First-principles data

When CaScZn4 (Pmmm) (-1% biaxial strain in the (001) plane) is calculated with DFT (r2SCAN), the cell parameter a is 3.305 Å, the unit-cell parameter b is 4.348 Å, the lattice parameter c is 7.735 Å, the calculated density is 5.177 g cm⁻³, the average nearest-neighbor distance is 2.665 Å and the distance from calcium to the closest atom in its first coordination shell is 3.057 Å.
We ran mBEEF on Al3 As1 P1 Sb1 (C222_1) and found that its formation enthalpy is -0.54 eV atom⁻¹.
We ran r²SCAN+D3(BJ) on Cs2 H6 Si1 (Fm-3m) and found that its calculated bandgap is 2.82 eV.
We ran PET-OMat-S+D3(BJ) (machine-learned potential) on SnZnSe2 (R3m) (at 2 GPa) and found that its frequency of the lowest Γ-point optical mode (negative values denote imaginary frequencies) is 37.78 cm^-1.